DFT results

At the DFT-r2SCAN level, K2LiPt2O6 (space group C2/m) shows a distance between the nearest platinum and oxygen atoms of 2.01 Å, a distance between the nearest lithium and oxygen atoms of 2.15 Å and a distance between the nearest potassium and oxygen atoms of 2.65 Å. At the DFT-r2SCAN level, Sc₇InS₅ (space group Cmcm) shows a mean Bader effective charge QB of Sc of 1.47 e, a mean Bader effective charge QB of In of -2.01 e and a mean Bader effective charge QB of S of -1.66 e. At the DFT-r2SCAN level, MnRhPtIn (space group I4̄m2) shows a distance between the nearest manganese and platinum atoms of 2.75 Å, a distance between the nearest manganese and rhodium atoms of 2.75 Å and a distance between the nearest rhodium and indium atoms of 2.75 Å. At the r2SCAN+rVV10 shifted to the HSE06 gap level, FrSbS2 (space group C2/c) shows a refractive index along the b axis at 589 nm of 2.08, a principal refractive index at 589 nm (10° from a) of 2.30 and a refractive index at 589 nm at 18° to the c axis of 2.76. According to DFT-r2SCAN, CoNi9Rh2 (space group P4/mmm) has a number of electrons in occupied 3d states per Co atom of 7.7, a band center ε_3d − EF of occupied Co states of -3.06 eV, a number of electrons in occupied 3d states per Ni atom of 8.8, a band center ε_3d − EF of occupied Ni states of -2.42 eV, a number of electrons in occupied 4d states per Rh atom of 8.4 and a band center ε_4d − EF of occupied Rh states of -3.07 eV. According to DFT-r2SCAN, LuNiGe3 (space group Cmmm) has a ratio of absorption cross-section to particle volume for a small sphere suspended in water at wavelengths of 400 to 700 nm of 13 μm²/μm³ and a ratio of absorption cross-section to particle volume for a small sphere suspended in water at wavelengths of 700 to 1350 nm of 4.1 μm²/μm³. At the r2SCAN+U level, NaCeCu2Cl8 (space group P-1) shows a number of electrons in occupied 5d states per Ce atom of 1.9, a number of electrons in occupied 4f states per Ce atom of 0.9, a VBM-referenced center of mass of the occupied Ce 4f partial DOS of -1.79 eV, a number of electrons in occupied 3d states per Cu atom of 9.5, a VBM-referenced center of mass of the occupied Cu 3d partial DOS of -1.55 eV and a number of electrons in occupied 3p states per Cl atom of 5.4. According to DFT-r2SCAN, Mg₃HfPt₄ (space group Pmma) has a shear modulus of 63.3 GPa, a Young's modulus E of 167 GPa, a Poisson's ratio σ of 0.32, a theoretical density of 13.2 g cm⁻³, a bulk modulus −V(∂P/∂V) of 153 GPa and a universal anisotropic index of 0.35.